Calculated properties

amorphous In2O3, In atom (bonded to 6 O at 2.11 to 2.32 Å), defect-free, quenched sample 7 by HSE06 on r2SCAN geometries (remark: such values missed their lab check, which had only other elements; a learned potential made the glass; the sign means little, as η is near 1) => quadrupole coupling constant C_Q of ¹¹⁵In -207 MHz
a-InGaZnO (In:Ga:Zn = 5:1:3), O atom (bonded to 1 In and 2 Zn; 1.89 Å from the defect) at an O vacancy holding two H (charge +2; as one H on metal and a hydroxyl; the missing O was bonded to 2 In, 1 Ga and 1 Zn; nearest metals In at 2.2 Å, Zn at 2.2 Å, In at 2.3 Å, Ga at 2.3 Å and In at 3.4 Å) by r²SCAN (remark: such values missed their lab check; a learned potential made the glass) => C_Q(¹⁷O) 4.45 MHz, asymmetry parameter η of the electric field gradient tensor 0.82
bare GaN(10-10) surface, band of the skeletal bend at N bonded to two C and Ga (mixed with the Ga-N stretch of N bonded to two C and Ga; skeletal bend at Ga bonded to four N; one mode per cell) at the reacting site after the step SiMe3(NMe2) → SiMe3* + NMe2*, in-plane cell area of 1.0 nm² by rev-vdW-DF2 (remark: the product may have lower forms) => harmonic wavenumber 345 cm^-1
(2×2)-O/Ru(0001) (0.25 ML, hcp hollow), adsorbed product of the step WF6 → WF5* + F*, surface coverage 0.99 nm⁻² by r2SCAN on r2SCAN+rVV10 geometries (remark: the product may have lower forms) => work function after adsorption 5.87 eV
Ge–Si bond cleavage in Ge(OH)$_{3}$-SiH$_{3}$ (a cluster model of SiGe) by HF together with H$_{3}$O⁺ in aqueous solution, 3 additional explicit water molecules, 1 M preassociated etchant, associative pathway by ωB97M-V/SMD//B3LYP-D4 (remark: this method missed its lab check) => electronic energy change on forming the reactant complex from the isolated reactants -55.2 kJ/mol, relative electronic energy of TS1 (Ge–F formation and 2 H transfers, separated reactants taken as zero) -27.1 kJ/mol, ΔE$_{el}$(separated reactants → intermediate adduct) -65.6 kJ/mol, electronic energy of TS2 (Ge–Si bond cleavage and 3 H transfers) relative to separated reactants 134.3 kJ/mol, ΔE$_{elec}$ of the product complex vs. separated reactants -59.9 kJ/mol
(10-10) face of beta-Si$_{3}$N$_{4}$ carrying 4.5 NH$_{2}$ and 4.5 NH groups per square nanometer, etch step (*N)SiF3 + HCl(g) → *NH + SiClF3(g) (HCl breaking the last Si-N back bond; once the site has reacted with 2 HF; the site also has a dative bond to *NH2), simulation cell of 1.32 nm² by r2SCAN+rVV10 => outward surface dipole change per cell from before to after the step, with any gas-phase product removed 0.27 e Å
cubic Y2O3 (Ia-3), Ge on Y's site next to interstitial H, charge 0, on the Y site with 6 O at 2.28 Å by r²SCAN => q$_{Bader}$(O) for one atom 2.0 Å from the defect center -1.40 e, q$_{Bader}$(O) for one atom 2.3 Å from the defect center -1.42 e, q$_{Bader}$(O) for one atom 2.4 Å from the defect center -1.43 e, q$_{Bader}$(O) for one atom 2.6 Å from the defect center -1.43 e, q$_{Bader}$(O) for one atom 2.7 Å from the defect center -1.42 e, q$_{Bader}$(O) for one atom 2.9 Å from the defect center -1.41 e
hafnon (hafnium(IV) silicate), Bi dopant on a Si site (Bi$_{Si}$) by r2SCAN with HSE06 band edges (remark: a further charge may be stable; this method missed its lab check) => most positive thermodynamically stable charge state 1 e